Calculations on a (10-10)-oriented surface of Y₂Zn₃Zr (P-3m1, trigonal) (12.6 Å thick layer) with r2SCAN+SOC yield a work function of 3.11 eV.
With LDA, we obtain for a slab model of the (100) surface of LuSn₂Zn (~8 Å thick, outermost Lu replaced by Sc) a work function of 4.33 eV.
With r2SCAN+rVV10, we obtain for a (10-10)-oriented surface of Al₃Co₂Hf₃Rh (P-62m, hexagonal) (11.9 Å thick layer) a work function of 4.14 eV.
With GGA-PBEsol, we obtain for a (110)-oriented surface of AlAu₂Ti (P4/mmm, tetragonal) (4.3 Å thick layer) a work function of 4.46 eV.